{"formula": "Ruddlesden-Popper Sr5Sn4O13", "case": "stress-free, space group Cmc21, the ideal Ruddlesden-Popper cell's axes a ≤ b, single domain at 0 K and fixed strain", "xc": "LDA", "remark": "not checked against measurements", "dielectric constant along b between fields of ±1 MV/cm": 16.2, "ΔPb at 1 MV/cm (stiffer polarity) [μC cm⁻²]": 1.34, "charged energy density for a b-axis field of 1 MV/cm with the dielectrically stiffer polarity [J/cm³]": 0.67, "induced polarisation along the b axis at 1 MV/cm (softer polarity) [μC cm⁻²]": 1.35, "charged energy density for a b-axis field of 1 MV/cm with the dielectrically softer polarity [J/cm³]": 0.67}
{"formula": "Be-doped rock-salt MgO (6 Be replacing Mg in 16 formula units)", "case": "lowest-energy configuration found, zero stress, space group P1, pseudocubic axes a ≤ b ≤ c, single-domain response at 0 K and constant strain", "xc": "LDA", "remark": "not checked against measurements; the rock-salt cell is probably only metastable; the rock-salt cell is far from its ideal form; r2SCAN+rVV10 misses the rise in permittivity seen in real (Be,Mg)O films", "ΔD/(ε0 ΔE) along c between E = ±1 MV/cm": 20.9, "field-induced polarization at 1 MV/cm along c (stiffer field polarity) [μC cm⁻²]": 1.67, "stored energy density U for a 1 MV/cm field in the less polarizable sense of the c axis [J/cm³]": 0.82, "change in c-axis polarization on applying 1 MV/cm along c with the softer polarity [μC cm⁻²]": 1.85, "electrostatic energy density stored under a field of 1 MV/cm applied in the softer sense of the c axis [J/cm³]": 0.94}
{"formula": "perovskite BaTiO3 with 1 Nb for Ti and 1 N for O in 8 formula units", "case": "lowest arrangement found, stress-free, space group Cm, pseudocubic axes a ≤ b ≤ c, single domain at 0 K and fixed strain", "xc": "r2SCAN+rVV10 with PBEsol's Born charges and ε∞", "remark": "this method missed its lab check; seems to include a switch that may be irreversible; the cell is polar, so this may be a frozen ferroelectric's response", "dielectric constant along b between fields of ±1 MV/cm": 231, "ΔPb at 1 MV/cm (stiffer polarity) [μC cm⁻²]": 4.53, "charged energy density for a b-axis field of 1 MV/cm with the dielectrically stiffer polarity [J/cm³]": 2.14, "induced polarisation along the b axis at 1 MV/cm (softer polarity) [μC cm⁻²]": 36.28, "charged energy density for a b-axis field of 1 MV/cm with the dielectrically softer polarity [J/cm³]": 4.84}
{"formula": "rutile TiO2 with 1 Be for Ti and 2 Sb for Ti in 16 formula units", "case": "lowest arrangement found, stress-free, space group P1, the ideal rutile cell's axes a ≤ b, single domain at 0 K and fixed strain", "xc": "r2SCAN+rVV10 with PBEsol's Born charges and ε∞", "remark": "this method missed its lab check; the rutile cell is partly reconstructed; the rutile cell can't hold a distortion that may lower it; the cell is polar, so this may be a frozen ferroelectric's response; undoped rutile TiO2 comes out much too soft", "ΔD/(ε0 ΔE) along c between E = ±1 MV/cm": 128, "field-induced polarization at 1 MV/cm along c (stiffer field polarity) [μC cm⁻²]": 11.13, "stored energy density U for a 1 MV/cm field in the less polarizable sense of the c axis [J/cm³]": 5.28, "change in c-axis polarization on applying 1 MV/cm along c with the softer polarity [μC cm⁻²]": 11.32, "electrostatic energy density stored under a field of 1 MV/cm applied in the softer sense of the c axis [J/cm³]": 5.39}
{"formula": "Ruddlesden-Popper phase Ca5Ti4O13", "case": "zero stress, Cmc2_1, axes of the ideal Ruddlesden-Popper cell with a ≤ b, single-domain, 0 K, clamped strain", "xc": "r2SCAN+rVV10 with PBEsol's Born charges and ε∞", "remark": "this method missed its lab check; the cell is polar, so this may be a frozen ferroelectric's response", "dielectric constant along b between fields of ±1 MV/cm": 136, "ΔPb at 1 MV/cm (stiffer polarity) [μC cm⁻²]": 11.35, "charged energy density for a b-axis field of 1 MV/cm with the dielectrically stiffer polarity [J/cm³]": 4.43, "induced polarisation along the b axis at 1 MV/cm (softer polarity) [μC cm⁻²]": 12.59, "charged energy density for a b-axis field of 1 MV/cm with the dielectrically softer polarity [J/cm³]": 5.43}
{"formula": "rutile TiO2 with 1 Zn for Ti and 1 interstitial Zn in 16 formula units", "case": "lowest arrangement found, stress-free, space group Cm, the ideal rutile cell's axes a ≤ b, single domain at 0 K and fixed strain", "xc": "r2SCAN+rVV10 with PBEsol's Born charges and ε∞", "remark": "this method missed its lab check; the rutile cell can't hold a distortion that may lower it; undoped rutile TiO2 comes out much too soft", "ΔD/(ε0 ΔE) along c between E = ±1 MV/cm": 138, "induced polarization ΔPc (E ∥ c, 1 MV/cm) [μC cm⁻²]": 12.12, "energy storage density at 1 MV/cm along c [J/cm³]": 5.92}
{"formula": "Ruddlesden-Popper Sr5Ti4O13 with 4 Pb for Sr in 2 formula units", "case": "lowest arrangement found, stress-free, space group P-1, the ideal Ruddlesden-Popper cell's axes a ≤ b, single domain at 0 K and fixed strain", "xc": "LDA", "remark": "the same calculation in r2SCAN+rVV10 missed its lab check", "effective k value along a over ±1 MV/cm": 136, "field-induced polarization along a at 1 MV/cm [μC cm⁻²]": 12.00, "energy-storage density W at E = 1 MV/cm (E ∥ a) [J/cm³]": 5.20}
{"formula": "CaTiO3-based perovskite alloy with 1 Sr on the Ca sublattice and 1 Zr on the Ti sublattice per 8 formula units", "case": "one special quasirandom structure, stress-free geometry, space group P1, pseudocubic a ≤ b ≤ c, mechanically clamped single domain at 0 K", "xc": "r2SCAN+rVV10 with PBEsol's Born charges and ε∞", "remark": "this method missed its lab check; the perovskite cell's tilts and polarity may come from its cation order; the cell is polar, so this may be a frozen ferroelectric's response; r2SCAN+rVV10 overestimates undoped CaTiO3's permittivity", "effective k value along a over ±1 MV/cm": 169, "induced polarization along the a axis at 1 MV/cm for the stiffer field polarity [μC cm⁻²]": 14.32, "energy storage density at 1 MV/cm along the a axis, in the stiffer sense [J/cm³]": 5.38, "induced polarization along the a axis at 1 MV/cm for the softer field polarity [μC cm⁻²]": 15.42, "energy storage density (ESD) at 1 MV/cm in the softer of the ±a directions [J/cm³]": 4.68}
{"formula": "Ruddlesden-Popper phase Sr5Ti4O13 with 2 Pb substituted for Sr in a cell of 2 formula units", "case": "lowest-energy arrangement among those sampled, no residual stress, space group P-1, a ≤ b on the ideal RP lattice, single domain, 0 K, constant-strain conditions", "xc": "LDA", "remark": "the same calculation in r2SCAN+rVV10 missed its lab check", "effective k value along a over ±1 MV/cm": 151, "field-induced polarization along a at 1 MV/cm [μC cm⁻²]": 13.26, "energy-storage density W at E = 1 MV/cm (E ∥ a) [J/cm³]": 5.47}